DFT results

formula & symmetry & functional & N(E_F) [per eV per atom] \\
\hline
TaNbNi4Ir2 & No. 38 & DFT (r2SCAN) & 0.32 \\
Y3Zr3Rh9Si2 & No. 189 & DFT (r2SCAN) & 0.28 \\
Y4RuCu2Zn & No. 166 & DFT (r2SCAN) & 0.66 \\
Tb4Ir7Ge6 & Im-3m & DFT (r2SCAN) & 0.30 \\